DFT results

DFT (r2SCAN) run on ordered Sr0.2Ca0.8S [C2/m] (remark: doubtful) finished: electron band mass = 0.42 m₀
DFT (r2SCAN) run on LaInSi2 [P-3m1], -4.5% biaxial strain in the (11-20) plane finished: strain perpendicular to the (11-20) plane = 4.839 %
PBEsol+DMFT run on half-Heusler ZrRhSb finished: long-time d-shell moment in the paramagnet (maximum over sites) = 0.000 μ_B, maximum equal-time d-shell moment = 1.170 μ_B
DFT-PBEsol run on Cd3HgS3Te [Pc] finished: harmonic mean of the directional hole effective masses = 0.201 m₀, Hill shear modulus = 15.74 GPa, Young's modulus (Voigt–Reuss–Hill average) = 43.09 GPa, largest normal-mode wavenumber at the simulation cell's Brillouin-zone center = 283.3 cm-1, Hg4S3Te–Cd4S3Te mixing energy (Pmn21 endmembers as reference) = 2.437 meV per atom, isotropic Poisson ratio (VRH) = 0.369
DFT (r2SCAN) run on RbKCaSnO4 [P2/m], -1.5% biaxial strain in the (001) plane finished: lowest zone-center optical phonon frequency (negative if imaginary) = 80.70 cm-1, ε∞ (isotropic average) = 3.399, zero-frequency electronic refractive index (directional average) = 1.844
PBEsol+DMFT run on WFe5 [P-62m], on the lattice of WNi5 finished: long-time d-shell moment in the paramagnet (maximum over sites) = 0.499 μ_B, maximum equal-time d-shell moment = 1.869 μ_B, effective mass enhancement = 1.592
revTPSS run on YBiO2Se [Cmcm] finished: harmonic mean of the directional hole effective masses = 0.593 m₀
DFT (r2SCAN) run on Ti3C [R-3c] (remark: without LO-TO splitting) finished: highest phonon wavenumber at q = 0 (without LO–TO splitting) = 614 cm-1
DFT (r2SCAN) run on NaZnAsO4 [I-4], +2% uniaxial strain along [100] finished: total (electronic + ionic) dielectric constant = 7.4
r2SCAN+rVV10 run on ScGaAl2N4 [Cmmm], at 4 GPa finished: calculated E_gap = 2.61 eV
hybrid DFT (HSE06) run on LaCu2Zn2 [I4/mmm], +1% biaxial strain in the (110) plane finished: average volume per atom = 18.9 Å^3/atom
hybrid DFT (HSE06) run on AgSnSeF [P4/nmm] finished: calculated minimum direct energy gap = 2.018 eV
hybrid DFT (HSE06) run on Mg4SnSiO8 [F-43m] finished: calculated E_gap = 5.05 eV
DFT (r2SCAN) run on HgHfF6 [Fm-3m] finished: ΔEf = -3.15 eV/atom
hybrid DFT (HSE06) run on NbTiGe [I4/mmm] finished: elastic constant C33 = 339.4 GPa, elastic constant C44 = 74.00 GPa, isotropic Poisson ratio (VRH) = 0.293, vL (polycrystal) = 6.218 km s⁻¹, aggregate shear-wave velocity VS = 3.363 km s⁻¹, elastic Debye temperature θD = 441.5 K
DFT (LDA) run on Ba2Zn2Al [Immm] finished: calculated E_gap = 0.00 eV